Simulation summary

PBEsol predicts that the band of the O-H stretch of weakly hydrogen-bonded OH bonded to Si (2 modes per cell) at the reacting site after the step Al-O-H* + HfCl4 → Al-O-HfCl3* + HCl (earlier: AlMe3 monomer binds at O-H and loses Me as CH4, then H2O replaces the grafted group's Me with OH, releasing CH4 (twice)) on hydroxylated α-cristobalite SiO$_{2}$(101) (single silanols, 4.9 OH/nm²) (1.6 nm² per periodic cell) (remark: such values missed their lab check in r2SCAN+rVV10; the product may have lower forms) has a mean harmonic wavenumber weighted by IR intensity of 3544 1/cm.